Calculated properties

According to PET-OMAD-S (machine-learned potential), a neutral Al vacancy (next to 4 Ag, 6 Al and 2 Cu) in Ag3Cu2Al5 [Cm] (30-atom cell, from the pure elements) has a formation energy E_f of 0.5 eV.
At the LAK level, a neutral Sb-on-Te antisite (3-fold site) in a sheet of Bi2Sb2Se3Te3 (20-atom cell, from the pure elements) (remark: doubtful: it includes the strain energy of another functional's geometry) shows a formation energy E_f of 0.7 eV.
According to HSE06, Al₅NP₄ [I4̄, tetragonal] has a cell parameter a of 8.257 Å, a c-axis length of 5.237 Å, a volumetric mass density of 2.538 g/cm^3, an average nearest-neighbour interatomic distance of 2.142 Å and a ⟨dNN⟩ for Al of 2.023 Å.
According to PBEsol, Sr substituting for Cs (site 2 of 3) in Cs3KS2 [P-4m2] (1 in 12) (remark: doubtful) has a total magnetization of the cell of 0.110 μB and a largest local magnetic moment (spin contribution) of 0.006 μB.
At the EAM (force field) level, the (11-20) surface of Co2AgCu [R-3m] (3.9 Å film) shows an E_surf of 1.6 J/m².
According to r2SCAN+D3(BJ), a neutral P-on-Cd antisite in BaCdP2O7 [P-1] (44-atom cell) (remark: doubtful) has a theoretical max. energy gap near EF of 2.092 eV.
According to PBEsol, the (112̄0) facet of NiCuAl₂ [R3m, rhombohedral] (4.1 Å thick film) has an E_surf of 1.6 J/m².
At the rigid-ion Morse (force field) level, CaZnO2 [P3121] (remark: without LO-TO splitting) shows a highest Γ-point phonon frequency of 710 cm-1.
At the LDA level, the (001) surface of Pt3Ag2 [I4/mmm] (10.1 Å film) shows a work function Φ of 4.8 eV.
According to HSE06, the (100) facet of Rb₂CuAuCl₂Br₄ [I4/mmm, tetragonal] (3.7 Å thick film) (remark: doubtful: it includes the strain energy of another functional's geometry) has an E_surf of 0.1 J/m².
According to PBEsol, a neutral O interstitial in Hf4GePN2 [P-6m2] (32-atom cell, from the pure elements) has a formation energy E_f of -2.1 eV.
According to r2SCAN, a neutral Sr vacancy in BaSrTe2 [R3m] (28-atom cell) (remark: doubtful: the moment doesn't fit the electron count, so bands are partly filled on this k-mesh) has a total magnetization of the cell of 1.623 μB and a largest local magnetic moment (spin contribution) of 0.234 μB.